Relaxed structures from a DFT study of AlCl3 adsorbed on Al-terminated RuAl(100) precovered with 14.9 Al per nm²

They can include metastable forms and reference structures, such as a clean host or a free molecule. Learned potentials proposed many of the starting structures, and made any amorphous part.

A slab (Al65Cl3Ru36), relaxed in rev-vdW-DF2 with the first 48 atoms held:
104
Lattice="10.7907 0 0 -4.1503 9.9606 0 0 0 30" pbc="T T F"
Al 0 0 6
Al 4.15 0.83 6
Al 8.3 1.66 6
Al 1.66 2.49 6
Al 5.81 3.32 6
Al -0.83 4.15 6
Al 3.32 4.98 6
Al 7.471 5.81 6
Al 0.83 6.64 6
Al 4.98 7.471 6
Al -1.66 8.3 6
Al 2.49 9.131 6
Ru 2.075 0.415 7.496
Ru 6.225 1.245 7.496
Ru -0.415 2.075 7.496
Ru 3.735 2.905 7.496
Ru 7.886 3.735 7.496
Ru 1.245 4.565 7.496
Ru 5.395 5.395 7.496
Ru -1.245 6.225 7.496
Ru 2.905 7.056 7.496
Ru 7.055 7.886 7.496
Ru 0.415 8.716 7.496
Ru 4.565 9.546 7.496
Al 0 0 8.993
Al 4.15 0.83 8.993
Al 8.3 1.66 8.993
Al 1.66 2.49 8.993
Al 5.81 3.32 8.993
Al -0.83 4.15 8.993
Al 3.32 4.98 8.993
Al 7.471 5.81 8.993
Al 0.83 6.64 8.993
Al 4.98 7.471 8.993
Al -1.66 8.3 8.993
Al 2.49 9.131 8.993
Ru 2.075 0.415 10.489
Ru 6.225 1.245 10.489
Ru -0.415 2.075 10.489
Ru 3.735 2.905 10.489
Ru 7.886 3.735 10.489
Ru 1.245 4.565 10.489
Ru 5.395 5.395 10.489
Ru -1.245 6.225 10.489
Ru 2.905 7.056 10.489
Ru 7.055 7.886 10.489
Ru 0.415 8.716 10.489
Ru 4.565 9.546 10.489
Al 5.785 3.338 11.94
Al 7.44 5.836 11.949
Al 0.855 6.625 11.947
Al 0.003 0.004 12.012
Al 4.109 0.849 11.956
Al 8.344 1.629 11.959
Al 1.655 2.483 12.003
Al -0.791 4.121 11.957
Al 3.317 4.982 11.986
Al 4.982 7.476 11.995
Al -1.7 8.328 11.962
Al 2.522 9.111 11.952
Ru 6.223 1.246 13.418
Ru 7.897 3.725 13.396
Ru -1.248 6.225 13.424
Ru 0.4 8.727 13.419
Ru 3.742 2.914 13.542
Ru 5.39 5.39 13.548
Ru 2.065 0.423 13.63
Ru -0.398 2.068 13.637
Ru 1.248 4.571 13.562
Ru 2.903 7.048 13.552
Ru 7.049 7.888 13.591
Ru 4.57 9.542 13.594
Al 5.89 3.285 14.741
Al 7.527 5.738 14.74
Al 0.765 6.697 14.743
Al 2.413 9.165 14.743
Al 4.218 0.808 14.779
Al 8.226 1.709 14.771
Al -0.897 4.199 14.772
Al -1.601 8.253 14.787
Al 1.705 2.531 14.909
Al 3.328 4.979 14.906
Al 4.966 7.443 14.904
Al 6.629 9.933 14.957
Al -0.582 2.18 16.609
Al 1.055 4.804 16.642
Al 5.606 5.244 16.583
Al 2.701 7.181 16.558
Al 7.229 7.649 16.636
Al 4.318 9.621 16.603
Al 2.295 0.289 16.702
Al 4.037 2.81 16.667
Al -1.256 6.219 16.747
Al 6.24 1.234 16.752
Al 7.915 3.7 16.783
Al 0.413 8.718 16.761
Al 1.737 2.623 17.97
Al 3.362 5.045 18.043
Al 6.576 9.81 18.024
Al 4.918 7.394 18.057
Cl 8.674 2.663 19.865
Al 10.257 1.2 20.153
Cl 1.42 2.526 20.237
Cl 10.18 0.23 22.034

A slab (Al65Cl3Ru36), relaxed in rev-vdW-DF2 with the first 48 atoms held:
104
Lattice="10.7907 0 0 -4.1503 9.9606 0 0 0 30" pbc="T T F"
Al 0 0 6
Al 4.15 0.83 6
Al 8.3 1.66 6
Al 1.66 2.49 6
Al 5.81 3.32 6
Al -0.83 4.15 6
Al 3.32 4.98 6
Al 7.471 5.81 6
Al 0.83 6.64 6
Al 4.98 7.471 6
Al -1.66 8.3 6
Al 2.49 9.131 6
Ru 2.075 0.415 7.496
Ru 6.225 1.245 7.496
Ru -0.415 2.075 7.496
Ru 3.735 2.905 7.496
Ru 7.886 3.735 7.496
Ru 1.245 4.565 7.496
Ru 5.395 5.395 7.496
Ru -1.245 6.225 7.496
Ru 2.905 7.056 7.496
Ru 7.055 7.886 7.496
Ru 0.415 8.716 7.496
Ru 4.565 9.546 7.496
Al 0 0 8.993
Al 4.15 0.83 8.993
Al 8.3 1.66 8.993
Al 1.66 2.49 8.993
Al 5.81 3.32 8.993
Al -0.83 4.15 8.993
Al 3.32 4.98 8.993
Al 7.471 5.81 8.993
Al 0.83 6.64 8.993
Al 4.98 7.471 8.993
Al -1.66 8.3 8.993
Al 2.49 9.131 8.993
Ru 2.075 0.415 10.489
Ru 6.225 1.245 10.489
Ru -0.415 2.075 10.489
Ru 3.735 2.905 10.489
Ru 7.886 3.735 10.489
Ru 1.245 4.565 10.489
Ru 5.395 5.395 10.489
Ru -1.245 6.225 10.489
Ru 2.905 7.056 10.489
Ru 7.055 7.886 10.489
Ru 0.415 8.716 10.489
Ru 4.565 9.546 10.489
Al 5.775 3.338 11.949
Al 7.444 5.827 11.94
Al 2.514 9.113 11.947
Al 0.005 0.008 12.003
Al 4.11 0.856 11.962
Al 8.342 1.635 11.957
Al 1.657 2.486 12.012
Al -0.785 4.122 11.959
Al 3.316 4.976 11.995
Al 0.861 6.619 11.952
Al 4.978 7.473 11.986
Al -1.694 8.331 11.956
Ru 6.224 1.248 13.424
Ru 7.899 3.728 13.396
Ru -1.246 6.227 13.418
Ru 0.399 8.726 13.419
Ru 5.398 5.402 13.548
Ru 7.05 7.875 13.542
Ru 2.064 0.421 13.629
Ru -0.402 2.062 13.636
Ru 3.731 2.911 13.591
Ru 1.25 4.562 13.594
Ru 2.911 7.06 13.553
Ru 4.562 9.54 13.563
Al 5.899 3.296 14.74
Al 7.534 5.75 14.741
Al 0.768 6.699 14.742
Al 2.413 9.169 14.743
Al 4.217 0.793 14.787
Al 8.23 1.704 14.772
Al -0.904 4.2 14.771
Al -1.613 8.247 14.779
Al 3.34 5.004 14.904
Al 4.985 7.463 14.906
Al 6.62 9.904 14.909
Al 1.681 2.511 14.957
Al -0.576 2.188 16.608
Al 4.019 2.836 16.636
Al 1.08 4.764 16.603
Al 5.617 5.258 16.584
Al 2.71 7.196 16.558
Al 4.272 9.63 16.642
Al 2.275 0.261 16.703
Al 6.227 1.258 16.747
Al 7.259 7.643 16.666
Al 7.93 3.721 16.784
Al -1.229 6.216 16.752
Al 0.412 8.717 16.761
Al 1.774 2.609 18.025
Al 4.936 7.407 18.042
Al 6.548 9.837 17.97
Al 3.367 5.067 18.057
Cl 9.168 3.411 19.858
Cl 10.667 0.207 20.237
Al 0.341 2.522 20.15
Cl 1.198 2.974 22.033

A slab (Al65Cl3Ru36), relaxed in rev-vdW-DF2 with the first 48 atoms held:
104
Lattice="10.7907 0 0 -4.1503 9.9606 0 0 0 30" pbc="T T F"
Al 0 0 6
Al 4.15 0.83 6
Al 8.3 1.66 6
Al 1.66 2.49 6
Al 5.81 3.32 6
Al -0.83 4.15 6
Al 3.32 4.98 6
Al 7.471 5.81 6
Al 0.83 6.64 6
Al 4.98 7.471 6
Al -1.66 8.3 6
Al 2.49 9.131 6
Ru 2.075 0.415 7.496
Ru 6.225 1.245 7.496
Ru -0.415 2.075 7.496
Ru 3.735 2.905 7.496
Ru 7.886 3.735 7.496
Ru 1.245 4.565 7.496
Ru 5.395 5.395 7.496
Ru -1.245 6.225 7.496
Ru 2.905 7.056 7.496
Ru 7.055 7.886 7.496
Ru 0.415 8.716 7.496
Ru 4.565 9.546 7.496
Al 0 0 8.993
Al 4.15 0.83 8.993
Al 8.3 1.66 8.993
Al 1.66 2.49 8.993
Al 5.81 3.32 8.993
Al -0.83 4.15 8.993
Al 3.32 4.98 8.993
Al 7.471 5.81 8.993
Al 0.83 6.64 8.993
Al 4.98 7.471 8.993
Al -1.66 8.3 8.993
Al 2.49 9.131 8.993
Ru 2.075 0.415 10.489
Ru 6.225 1.245 10.489
Ru -0.415 2.075 10.489
Ru 3.735 2.905 10.489
Ru 7.886 3.735 10.489
Ru 1.245 4.565 10.489
Ru 5.395 5.395 10.489
Ru -1.245 6.225 10.489
Ru 2.905 7.056 10.489
Ru 7.055 7.886 10.489
Ru 0.415 8.716 10.489
Ru 4.565 9.546 10.489
Al 4.115 0.848 11.949
Al 5.784 3.336 11.94
Al 0.854 6.623 11.947
Al 8.346 1.632 11.959
Al 1.656 2.486 11.995
Al -0.799 4.128 11.952
Al 3.317 4.983 11.986
Al 7.437 5.841 11.956
Al 4.985 7.478 12.003
Al -1.7 8.327 11.962
Al 2.532 9.105 11.957
Al 6.638 9.957 12.012
Ru 6.24 1.238 13.396
Ru 7.884 3.737 13.418
Ru -1.261 6.235 13.419
Ru 0.414 8.719 13.424
Ru 3.738 2.912 13.548
Ru 5.39 5.385 13.542
Ru 2.071 0.42 13.591
Ru -0.41 2.072 13.594
Ru 1.251 4.57 13.553
Ru 2.902 7.05 13.562
Ru 7.044 7.892 13.63
Ru 4.579 9.533 13.636
Al 4.239 0.806 14.739
Al 5.874 3.26 14.741
Al -0.892 4.208 14.742
Al 0.753 6.679 14.743
Al 8.227 1.71 14.771
Al 7.517 5.757 14.779
Al -1.593 8.264 14.787
Al 2.42 9.174 14.772
Al 1.68 2.514 14.904
Al 3.325 4.973 14.906
Al 4.959 7.414 14.909
Al 0.021 0.021 14.957
Al 2.36 0.346 16.636
Al -0.58 2.275 16.603
Al 3.957 2.769 16.584
Al 1.05 4.705 16.558
Al 2.612 7.139 16.643
Al 4.404 9.659 16.609
Al 5.598 5.153 16.666
Al 7.256 7.732 16.701
Al 0.417 8.728 16.747
Al 6.269 1.232 16.782
Al 7.901 3.726 16.752
Al -1.248 6.227 16.761
Al 0.115 0.119 18.024
Al 3.276 4.917 18.042
Al 4.889 7.348 17.97
Al 1.708 2.577 18.057
Cl 7.515 0.921 19.864
Al 9.478 0.031 20.153
Cl 4.862 7.677 20.237
Cl 10.341 0.479 22.034

A slab (Al65Cl3Ru36), relaxed in rev-vdW-DF2 with the first 48 atoms held:
104
Lattice="10.7907 0 0 -4.1503 9.9606 0 0 0 30" pbc="T T F"
Al 0 0 6
Al 4.15 0.83 6
Al 8.3 1.66 6
Al 1.66 2.49 6
Al 5.81 3.32 6
Al -0.83 4.15 6
Al 3.32 4.98 6
Al 7.471 5.81 6
Al 0.83 6.64 6
Al 4.98 7.471 6
Al -1.66 8.3 6
Al 2.49 9.131 6
Ru 2.075 0.415 7.496
Ru 6.225 1.245 7.496
Ru -0.415 2.075 7.496
Ru 3.735 2.905 7.496
Ru 7.886 3.735 7.496
Ru 1.245 4.565 7.496
Ru 5.395 5.395 7.496
Ru -1.245 6.225 7.496
Ru 2.905 7.056 7.496
Ru 7.055 7.886 7.496
Ru 0.415 8.716 7.496
Ru 4.565 9.546 7.496
Al 0 0 8.993
Al 4.15 0.83 8.993
Al 8.3 1.66 8.993
Al 1.66 2.49 8.993
Al 5.81 3.32 8.993
Al -0.83 4.15 8.993
Al 3.32 4.98 8.993
Al 7.471 5.81 8.993
Al 0.83 6.64 8.993
Al 4.98 7.471 8.993
Al -1.66 8.3 8.993
Al 2.49 9.131 8.993
Ru 2.075 0.415 10.489
Ru 6.225 1.245 10.489
Ru -0.415 2.075 10.489
Ru 3.735 2.905 10.489
Ru 7.886 3.735 10.489
Ru 1.245 4.565 10.489
Ru 5.395 5.395 10.489
Ru -1.245 6.225 10.489
Ru 2.905 7.056 10.489
Ru 7.055 7.886 10.489
Ru 0.415 8.716 10.489
Ru 4.565 9.546 10.489
Al 0.853 6.618 11.934
Al 2.533 9.118 11.944
Al 4.108 0.868 11.96
Al 8.334 1.632 11.958
Al 1.665 2.487 12.001
Al 5.783 3.335 11.953
Al -0.799 4.126 11.952
Al 3.327 4.973 11.99
Al 7.441 5.833 11.956
Al 4.989 7.473 11.999
Al -1.716 8.326 11.961
Al -4.147 9.955 12.01
Ru 6.231 1.237 13.437
Ru 7.906 3.72 13.421
Ru -1.24 6.223 13.431
Ru 0.403 8.721 13.357
Ru 1.249 4.586 13.534
Ru 2.896 7.055 13.542
Ru 2.058 0.434 13.648
Ru -0.403 2.066 13.587
Ru 3.741 2.907 13.598
Ru 5.386 5.392 13.561
Ru 7.055 7.887 13.617
Ru 4.567 9.538 13.589
Al 5.902 3.281 14.746
Al 7.534 5.739 14.739
Al 0.769 6.72 14.745
Al 2.388 9.145 14.745
Al 4.229 0.751 14.773
Al 8.256 1.695 14.793
Al -0.868 4.181 14.778
Al -1.558 8.262 14.773
Al 1.652 2.572 14.9
Al 3.302 5.007 14.915
Al 4.942 7.45 14.912
Al 6.599 9.951 14.949
Al 2.177 0.365 16.517
Al 4.016 2.824 16.59
Al 5.59 5.256 16.55
Al 7.216 7.679 16.559
Al 4.274 9.622 16.65
Al 6.221 1.23 16.732
Al 1.023 4.82 16.673
Al -1.277 6.216 16.706
Al 2.623 7.237 16.655
Al -0.613 2.23 16.782
Al 7.887 3.728 16.774
Al 0.271 8.767 16.913
Al 1.788 2.645 17.98
Al 3.362 5.04 18.019
Al 4.941 7.383 18.042
Al 6.556 9.8 18.021
Cl -0.45 8.99 19.461
Al -2.52 9.778 19.926
Cl 2.044 2.103 20.218
Cl -3.008 9.037 21.852
